Formula & Case & Method & Remark & Activation energy of the reaction from the adsorbed state, from the local Arrhenius slope at 250 °C [eV] & log10 of the surface reaction rate constant relative to the adsorbed state, k in s⁻¹, T = 250 °C & log10 of the reactive sticking probability at 250 °C \\
\hline
OH-terminated amorphous SiO2 (4.1 OH nm⁻²) & reaction O-H* + Ru(tmm)(CO)3 → O-Ru(CO)3(tmm·H)* (Ru(tmm)(CO)3 = tricarbonyl(trimethylenemethane)ruthenium) at a full inhibitor layer of (dimethylamino)dimethyl(octyl)silane (bound by SiMe2(nOct)(NMe2) + H* → SiC10H23* + C2H7N; 2.8 per nm²), 1.45 nm² supercell, gas pressure 10 Pa & transition-state theory on ωB97M-V//r2SCAN+rVV10 & not checked against measurements; from a constrained structure, not a true saddle; one patch of a glass that a learned potential made; the slab has a lower form; with estimated vibrations & 3.82 & -24.9 & -35.2 \\